r2SCAN+rVV10 gives P42/nmc tetragonal Hf0.25Zr0.75O2, Sr on 6.25% of cation sites, compensating O vacancies on 3.12% of O sites (σ = 0, single SQS configuration, Zr23Hf7Sr2O62) (remark: the tetragonal cell is distorted, and is tetragonal only on average; nearer to cubic than to tetragonal) a mean Bader charge of Sr of 1.61 e, a mean Bader charge of Zr of 2.69 e, a mean Bader charge of Hf of 2.72 e and a mean Bader charge of O of -1.36 e.